First-principles data

monoclinic Ca3IrSn3 in C2/m by r2SCAN meta-GGA => density of states within about 0.4 eV of the Fermi energy 0.401 states/eV per atom
trigonal MgCd2Se2Te in P3m1 by HSE06 hybrid DFT => lattice parameter a 4.401 angstrom, lattice parameter c 10.76 angstrom, density 4.919 g/cm3, average nearest-neighbor distance 2.650 angstrom, smallest interatomic separation 2.573 angstrom
monoclinic CsRbIn2O2 (010) surface in Cm, 7.1 Å film by DFT (PBEsol) (remark: doubtful: the cells may differ in a second way, such as a distortion that only some of them made, so their differences needn't come from the stated change) => specific surface energy 0.2 J/m²
CaAuP in P63/mmc, Sn substituting for P, 1 in 8 by WC (remark: doubtful) => total spin magnetic moment of the cell 0.454 μB, largest atomic spin magnetic moment 0.071 μB
monoclinic RbLiCdS2 (010) surface in C2/m, 8.4 Å film by r2SCAN+D3(BJ)-ATM => E_vac − E_CBM 2.5 eV
cubic TiNb3Al12 in Im-3m by HSE06 hybrid DFT (remark: doubtful: it includes the strain energy of another functional's geometry) => excess enthalpy over a mechanical mixture of Pm-3m TiAl3 and Pm-3m NbAl3 -1.225 meV/atom
hexagonal Co2AgAl in P-6m2, point defect Pb_Ag, 1 in 9 by DFT-LDA (remark: doubtful) => total spin magnetic moment of the cell 5.46 μB
YNiGe2 in Cmcm, (100) surface, 8.1 Å film by HSE03 => density of states within about 0.2 eV of the Fermi energy 0.438 states/eV per atom
monoclinic Li2CuSbS4 in Pc by DFT (PBEsol) => V/N 21 Å^3/atom
orthorhombic Sc2Pd2Ge3 (110) surface in Cmcm, 7.8 Å film by r2SCAN meta-GGA => E_vac − EF 3.6 eV
monoclinic RuRh2Pt6 in C2/m, point defect Ru_Rh⁰, 36-atom cell, from the pure elements by DFT (PBEsol) => energy of formation 0.0 eV
tetragonal Y2IrIn (110) surface in P4/mmm, 12.1 Å film by DFT (PBEsol) => E_vac − EF 3.5 eV
ScZr2Zn6, (10-10) film, about 13 Å thick ({11-20} on the underlying hexagonal axes), with Li for the outermost Zn by DFT (PBEsol) => density of states within about 0.2 eV of the Fermi energy 1.046 states/eV per atom
monoclinic CaMg2Zn9 in C2/m, point defect Al_Zn (site 2 of 3), 1 in 27 by GAM (remark: doubtful: it includes the strain energy of another functional's geometry) => substitutional energy 0.3 eV
CdZn4S4Se in I-4m2 by DFT (PBEsol) => V/N 21 Å^3/atom
Cs2AsF5 in I4mm, (100) surface, 9.9 Å film by r2SCAN meta-GGA => E_vac − E_VBM 6.3 eV
orthorhombic Ba3SrZn8Al2Sn6 in Fmm2 by r2SCAN meta-GGA (remark: doubtful) => density of states within about 0.4 eV of the Fermi energy 0.237 states/eV per atom
tetragonal Ti6Ga2C in P4/mmm, point defect Nb_Ti (12-fold site), 1 in 24 by r2SCAN meta-GGA => lattice parameter a 4.130 angstrom, lattice parameter c 7.979 angstrom, ⟨dNN⟩ (dopant site, 12-fold coordination) 2.866 angstrom, relative variation of the volume per atom 0.132 %
GeSi3C3Sn in Amm2, As substituting for C (4-fold site), 1 in 12 by DFT-LDA => density of states within about 0.4 eV of the Fermi energy 0.128 states/eV per atom
orthorhombic ZrCoGa2 in Cmcm by HSE06 hybrid DFT => density of states within about 0.4 eV of the Fermi energy 0.420 states/eV per atom
KHfO3 in C2/m by MACE-MPA-0+D3(BJ) (machine-learned potential) => compression modulus 100 GPa
tetragonal Sr8Sb5Te in I-4, point defect Va_Sb⁰ (site 2 of 2), 28-atom cell, from the pure elements by r2SCAN+SOC (remark: doubtful: it includes the strain energy of another functional's geometry) => energy of formation 1.9 eV
hexagonal Hf5Sn4 in P63/mcm, point defect Bi_Sn (8-fold site), 1 in 16 by r2SCAN meta-GGA => lattice parameter a 8.734 angstrom, lattice parameter c 5.912 angstrom, ⟨dNN⟩ (dopant site, 8-fold coordination) 2.929 angstrom, relative variation of the volume per atom 0.579 %
tetragonal ZrTa5Nb4 in P4/mmm by HSE06 hybrid DFT => theoretical energy gap 0.0 eV
trigonal HgSb2 in P-3m1, point defect N_i⁰, 27-atom cell, Sb-rich by BEEF-vdW (remark: doubtful: it includes the strain energy of another functional's geometry) => energy of formation 2.0 eV
tetragonal HZO in I41md, point defect Va_Hf⁰, 24-atom cell, from the pure elements by HSE06 hybrid DFT => energy of formation 17.0 eV
orthorhombic U2CrN3 in Immm, point defect S_N (next to 2 Cr), 16.7% S by DFT (PBEsol) => density of states within about 0.4 eV of the Fermi energy 1.466 states/eV per atom, degree of spin polarisation around EF 31.25 %, total spin magnetic moment of the cell 3.946 μB, largest atomic spin magnetic moment 0.879 μB
orthorhombic YSc2CuAl3Ge2 (010) surface in Amm2, 11.8 Å film by vdW-DF (remark: doubtful: it includes the strain energy of another functional's geometry) => specific surface energy 1.1 J/m²
D022 vanadium trialuminide, point defect Ir_V, 1 in 9 by HSE06 hybrid DFT => substitutional energy -0.1 eV
monoclinic Ca3Sc2HfAs6 in C2/m, point defect Hf_As⁰ (site 2 of 2), 36-atom cell, from the pure elements by MS-B86bl (remark: doubtful: it includes the strain energy of another functional's geometry) => energy of formation 2.4 eV
cubic gallium(III) phosphide, point defect Pd_Ga, 1 in 27 by rVV10 (remark: doubtful: it includes the strain energy of another functional's geometry) => substitutional energy 1.5 eV
triclinic Pt2CuS4 in P-1, point defect Te_S (next to 2 Cu and 2 Pt), 1 in 24 by HSE06 hybrid DFT => theoretical width of the largest electronic gap close to EF 0.918 eV, theoretical occupied-unoccupied gap 0.918 eV